First-principles data

When rock-salt zirconium nitride (space group #225) (compare: structure) is calculated with PBEsol against the same structure relaxed again, the PBEsol total energy minus that of the lower structure in the attempt's report is 3 meV/atom.